Within rev-vdW-DF2, tetragonal Ti4N3 [#139] (at 10 GPa) is found to have a cell volume per atom of 10.3 Å³ per atom.
Within GW (G0W0@HSE06), rhombohedral AlGa3N3P [#160] is found to have a calculated min. direct gap of 1.297 eV.